DFT results

| Crystal | Space group | Theory | Logarithmic mean energy of the phonons that couple [meV] | London penetration depth without defects [nm] | Coherence length without defects [nm] | Spread of the superconducting gap over the Fermi surface [%] | Product of λ and the phonons' mean square energy [meV²] |
|---|---|---|---|---|---|---|---|
| orthorhombic Nb2BN | No. 63 | DFT-PBEsol | 26.5 | 49 | 316 | 265 | 682 |
| tetragonal CaDy4Zn5 | No. 123 | DFT-PBEsol | 10.1 | 81 | 85 | 35 | 102 |